1. the bcc Mo(110) / bcc W(110) junction, the lowest in energy of 3 small samples, listed from the bottom up, strained by up to 0.3%, close-packed rows parallel, with about 50% of the atoms exchanged at random between the two interfacial planes: r2SCAN (remark: the mixing is imposed, and needn't be stable) minimum Mo-W distance between the bottom Mo layer and the top W layer 2.73 Å